Calculated properties

Mo(110) (clean surface), surface Mo atom (bonded to H and 10 Mo; level with the adsorbate-free surface's top heavy atom; one of 2 alike) beside the adsorbed product of the step B2H6 → H* + B2H5* (B2H6 dissociates at its B-H bond), coverage 0.89 per nm² / PBEsol ΔSCF on r2SCAN+rVV10 geometries (remark: its lab check passed, but had no case like this; the product may have lower forms) / EB(Mo 3d5/2) (EF = 0, calibrated to one experimental line) 227.71 eV / Mo 3d5/2 core-level shift with respect to the substrate line -0.19 eV